Computed values

formula, case, method, remark, Hf 4f7/2 binding energy shift relative to the substrate peak [eV]
fluorinated m-HfO2(-111) slab with 18.3 F atoms per nm² of surface, "surface Hf atom (bonded to 4 O and 4 F; 2.4 Å below the adsorbate-free surface's top heavy atom; one of 3 alike) beside intact adsorbed SiMe3(NMe2), surface coverage 0.76 nm⁻²", PBEsol ΔSCF on r²SCAN+rVV10 geometries, "its lab check passed, but had no case like this; the surface is metastable, as it has a lower form; a bond of the surface opens; less sure for a transition metal in a compound", 0.84